Computed values

Al1 N1, Y–vacancy complex (Y_{Al}–V_{N}), charge -1, spin 1, about Cs symmetry, nucleus: Al with 4 N at 1.86 to 1.90 Å, 5.32 Å from the atom with the most spin, mean of 2 alike; HSE06 (remark: the ground state is unsure; the isotropic part lacks core polarization); isotropic ²⁷Al HFCC: 15.3 MHz; ²⁷Al anisotropic hyperfine constant b (A∥ = a + 2b): 1.02 MHz
theta-Al₂O₃ (C2/m, #12), N–vacancy complex (N_{O}–V_{Al}), charge +3, spin 1/2, on the Al site with 4 O at a mean 1.77 Å and the O site with 3 Al at a mean 1.83 Å, about Cs symmetry, nucleus: Al with 4 O at 1.74 to 1.89 Å, 2.86 Å from the atom with the most spin, mean of 2 alike; HSE06 (remark: the isotropic part lacks core polarization); isotropic ²⁷Al HFCC: -2.14 MHz; ²⁷Al anisotropic hyperfine constant b (A∥ = a + 2b): 0.85 MHz